Computed values

Task: estimate the DFT-r2SCAN result for a neutral S vacancy in Cu2ZnSiTe2S2 [C2] (S-rich).
Answer: ΔEf 2.85 eV